Calculations on rhombohedral Pt3RhSe8 (space group #166) with r²SCAN+rVV10 yield a layer net moment of 0.83 μB per formula unit, a layer thickness between outermost nuclei of 2.71 Å, a layer strain when freed of -1.4 %, a layer spacing in the crystal of 5.54 Å and a shortest contact between layers of 3.60 Å.

Calculations on interstitial Si in 2H-MoS2 (space group P63/mmc) with HSE06 (remark: further charges may be stable) yield a transition level above valence band (+2/+1) of 0.84 eV, a transition level below conduction band (+2/+1) of 0.61 eV, a transition level above valence band (+1/-2) of 1.07 eV and a transition level below conduction band (+1/-2) of 0.38 eV.